| Compound | Symmetry | Case | Functional | Theoretical bandgap energy [eV] |
|---|---|---|---|---|
| HfPt | Cmcm | on the lattice of TiPt | GGA-PBEsol | 0.0 |